Computed values

Task: estimate the MACE-MPA-0 (machine-learned potential) result for the neutral nitrogen vacancy (V<sub>N</sub>) in Hf<sub>3</sub>ZrCN<sub>3</sub> (space group Pm-3m) (32-atom simulation cell, with respect to the elemental phases).
Answer: defect formation energy 3.72 eV

Task: estimate the PET-OMat-S+D3(BJ) (machine-learned potential) result for a neutral In interstitial in In3Ga3As2Sb4 (space group P3m1) (36-atom cell, from the pure elements).
Answer: defect formation energy 1.24 eV

Q: What does r²SCAN+D3(BJ) give for a neutral Ga-on-In antisite (site 1 of 4) in In2Ga2Se3Te (space group P3m1) (48-atom cell, from the pure elements)?
A: The defect formation energy is -0.02 eV.

Task: estimate the HSE result for a neutral platinum self-interstitial (Pt<sub>i</sub>) in BaPtAl<sub>6</sub> intermetallic (space group P4/mmm) (32-atom simulation cell, with respect to the elemental phases) (remark: doubtful: it includes the strain energy of another functional's geometry).
Answer: defect formation energy -1.07 eV